VMnPt4Al2 (P4mm), +2.25% shear strain between [100] and [001] by HSE06 -> magnetic moment 0.00 μB/atom
BaSnZrTiO6 (P4mm) by r2SCAN -> unit-cell parameter a 3.982 Å, lattice parameter c 8.845 Å, density 5.816 g/cm^3, average nearest-neighbor distance ⟨dNN⟩ 2.079 Å, shortest bond length from Ti to its first coordination sphere 1.774 Å, longest center-to-vertex distance in the Ti coordination polyhedron 2.158 Å